With r²SCAN, we obtain for MnPd<sub>5</sub>Au<sub>2</sub> in No. 139 a Mn 3d electron count per atom (filled states) of 5.4, a mean energy of the filled manganese 3d states measured from the Fermi level of -3.22 eV, a Pd 4d electron count per atom (filled states) of 9.4, a mean energy of the filled palladium 4d states measured from the Fermi level of -2.36 eV, an Au 5d electron count per atom (filled states) of 9.7 and a mean energy of the filled gold 5d states measured from the Fermi level of -4.32 eV.

With r2SCAN+rVV10, we obtain for K<sub>3</sub>As<sub>2</sub>Te<sub>4</sub> in No. 15 a Te 5s electron count per atom (filled states) of 1.8, a mean energy of the filled tellurium 5s states measured from the Fermi level of -10.40 eV, a Te 5p electron count per atom (filled states) of 4.6 and a mean energy of the filled tellurium 5p states measured from the Fermi level of -1.77 eV.

Calculations on TaMo<sub>3</sub>Fe<sub>8</sub> in No. 156 with r²SCAN yield a Ta 5d electron count per atom (filled states) of 4.0, a mean energy of the filled tantalum 5d states measured from the Fermi level of -2.47 eV, a Mo 4d electron count per atom (filled states) of 5.4, a mean energy of the filled molybdenum 4d states measured from the Fermi level of -2.30 eV, a Fe 3d electron count per atom (filled states) of 6.7 and a mean energy of the filled iron 3d states measured from the Fermi level of -2.73 eV.

With r2SCAN+rVV10, we obtain for Ba<sub>2</sub>OSe in No. 31 a Ba 5p electron count per atom (filled states) of 5.9, an occupied Ba 5p band center relative to the valence band maximum of -11.89 eV, an O 2p electron count per atom (filled states) of 5.4, an occupied O 2p band center relative to the valence band maximum of -1.43 eV, a Se 4p electron count per atom (filled states) of 5.4 and an occupied Se 4p band center relative to the valence band maximum of -1.06 eV.

With r²SCAN, we obtain for Mo<sub>3</sub>Cr<sub>5</sub> in No. 65 a Mo 4d electron count per atom (filled states) of 5.2, a mean energy of the filled molybdenum 4d states measured from the Fermi level of -2.98 eV, a Cr 3d electron count per atom (filled states) of 5.0 and a mean energy of the filled chromium 3d states measured from the Fermi level of -2.47 eV.

Calculations on InCrTaO<sub>6</sub> in No. 102 with r2SCAN+U yield a Ta 5d electron count per atom (filled states) of 2.3, an occupied Ta 5d band center relative to the valence band maximum of -4.28 eV, an O 2p electron count per atom (filled states) of 4.9 and an occupied O 2p band center relative to the valence band maximum of -2.99 eV.

With r²SCAN, we obtain for Sc<sub>3</sub>Pd<sub>2</sub>PtGa<sub>3</sub> in No. 189 a Ga 4s electron count per atom (filled states) of 1.2, a mean energy of the filled gallium 4s states measured from the Fermi level of -6.58 eV, a Ga 4p electron count per atom (filled states) of 2.4 and a mean energy of the filled gallium 4p states measured from the Fermi level of -2.78 eV.

Calculations on NZP-type CdZr<sub>4</sub>(PO<sub>4</sub>)<sub>6</sub> with r²SCAN yield a Cd 4d electron count per atom (filled states) of 10, an occupied Cd 4d band center relative to the valence band maximum of -6.67 eV, a Zr 4d electron count per atom (filled states) of 1.7, an occupied Zr 4d band center relative to the valence band maximum of -3.93 eV, a P 3p electron count per atom (filled states) of 1.0 and an occupied P 3p band center relative to the valence band maximum of -5.02 eV.

With r²SCAN, we obtain for Nb<sub>7</sub>Mo<sub>5</sub> in No. 65 a Nb 4d electron count per atom (filled states) of 4.2, a mean energy of the filled niobium 4d states measured from the Fermi level of -1.89 eV, a Mo 4d electron count per atom (filled states) of 5.2 and a mean energy of the filled molybdenum 4d states measured from the Fermi level of -2.15 eV.

Calculations on SrGeSe2 in Pmc21 with r2SCAN+rVV10 yield a Ge 4s electron count per atom (filled states) of 1.7, an occupied Ge 4s band center relative to the valence band maximum of -7.04 eV, a Ge 4p electron count per atom (filled states) of 2.2, a Se 4p electron count per atom (filled states) of 4.8 and an occupied Se 4p band center relative to the valence band maximum of -2.23 eV.

Calculations on Hf2AgGa3 in Cm with r²SCAN yield a Ga 4p electron count per atom (filled states) of 2.4 and a mean energy of the filled gallium 4p states measured from the Fermi level of -3.57 eV.

Calculations on CaScF<sub>5</sub> in No. 71 with r²SCAN yield a Sc 3d electron count per atom (filled states) of 1.0, an occupied Sc 3d band center relative to the valence band maximum of -2.05 eV, a F 2p electron count per atom (filled states) of 5.7 and an occupied F 2p band center relative to the valence band maximum of -1.24 eV.

Calculations on C<sub>11</sub>H<sub>12</sub>N<sub>4</sub>O<sub>8</sub>Zn<sub>2</sub> in No. 2 with r2SCAN+rVV10 yield a N 2p electron count per atom (filled states) of 3.5, an occupied N 2p band center relative to the valence band maximum of -5.24 eV, a H 1s electron count per atom (filled states) of 0.6 and an occupied H 1s band center relative to the valence band maximum of -6.08 eV.

With r2SCAN+rVV10, we obtain for BeN6O14 in Fdd2 a N 2p electron count per atom (filled states) of 2.0, an occupied N 2p band center relative to the valence band maximum of -8.09 eV, an O 2p electron count per atom (filled states) of 4.3 and an occupied O 2p band center relative to the valence band maximum of -3.80 eV.

With r2SCAN+U, we obtain for Na<sub>4</sub>Mn<sub>2</sub>(P<sub>2</sub>O<sub>7</sub>)F<sub>6</sub> in No. 13 a F 2p electron count per atom (filled states) of 5.7 and an occupied F 2p band center relative to the valence band maximum of -3.88 eV.

Calculations on Sc<sub>2</sub>Pt<sub>2</sub>Si in No. 15 with r²SCAN yield a Sc 3d electron count per atom (filled states) of 1.8, a mean energy of the filled scandium 3d states measured from the Fermi level of -2.48 eV, a Pt 5d electron count per atom (filled states) of 9.0, a mean energy of the filled platinum 5d states measured from the Fermi level of -4.09 eV, a Si 3p electron count per atom (filled states) of 3.2 and a mean energy of the filled silicon 3p states measured from the Fermi level of -3.66 eV.

Calculations on RbNaHgCl4 in P21/m with r2SCAN+rVV10 yield a Rb 4p electron count per atom (filled states) of 6.0, an occupied Rb 4p band center relative to the valence band maximum of -8.66 eV, a Hg 5d electron count per atom (filled states) of 9.9, an occupied Hg 5d band center relative to the valence band maximum of -5.22 eV, a Cl 3p electron count per atom (filled states) of 5.7 and an occupied Cl 3p band center relative to the valence band maximum of -1.19 eV.

Calculations on KPbInBr<sub>6</sub> in No. 163 with r2SCAN+rVV10 yield a K 3p electron count per atom (filled states) of 6.0, an occupied K 3p band center relative to the valence band maximum of -12.09 eV, a Pb 6s electron count per atom (filled states) of 2.0, an occupied Pb 6s band center relative to the valence band maximum of -6.07 eV, a Pb 6p electron count per atom (filled states) of 1.3 and an In 5s electron count per atom (filled states) of 0.9.

With r²SCAN, we obtain for MgRh<sub>3</sub> in No. 139 a Rh 4d electron count per atom (filled states) of 8.4 and a mean energy of the filled rhodium 4d states measured from the Fermi level of -2.61 eV.

Calculations on Ba<sub>2</sub>CuSi<sub>2</sub>O<sub>7</sub> in No. 113 with r²SCAN yield a Ba 5p electron count per atom (filled states) of 5.9, an occupied Ba 5p band center relative to the valence band maximum of -10.84 eV, a Cu 3d electron count per atom (filled states) of 9.2, an occupied Cu 3d band center relative to the valence band maximum of -1.58 eV, a Si 3p electron count per atom (filled states) of 0.9 and an occupied Si 3p band center relative to the valence band maximum of -4.44 eV.

With r²SCAN, we obtain for Pd<sub>2</sub>AgAu in No. 74 a Pd 4d electron count per atom (filled states) of 9.4, a mean energy of the filled palladium 4d states measured from the Fermi level of -2.06 eV, an Ag 4d electron count per atom (filled states) of 9.9, a mean energy of the filled silver 4d states measured from the Fermi level of -4.27 eV, an Au 5d electron count per atom (filled states) of 9.7 and a mean energy of the filled gold 5d states measured from the Fermi level of -4.00 eV.

Calculations on Ni<sub>2</sub>H in No. 164 with r²SCAN yield a Ni 3d electron count per atom (filled states) of 8.9, a mean energy of the filled nickel 3d states measured from the Fermi level of -2.00 eV, a H 1s electron count per atom (filled states) of 1.2 and a mean energy of the filled hydrogen 1s states measured from the Fermi level of -8.20 eV.

Calculations on CaCo<sub>2</sub>Ga in No. 166 with r²SCAN yield a Co 3d electron count per atom (filled states) of 7.9, a mean energy of the filled cobalt 3d states measured from the Fermi level of -2.38 eV, a Ga 4s electron count per atom (filled states) of 1.4, a mean energy of the filled gallium 4s states measured from the Fermi level of -7.08 eV, a Ga 4p electron count per atom (filled states) of 3.0 and a mean energy of the filled gallium 4p states measured from the Fermi level of -2.82 eV.

Calculations on Tl3Ba2US6 in C2/m with r2SCAN+rVV10 yield a U 5f electron count per atom (filled states) of 2.8, an occupied U 5f band center relative to the valence band maximum of -0.77 eV, a S 3p electron count per atom (filled states) of 4.8 and an occupied S 3p band center relative to the valence band maximum of -1.86 eV.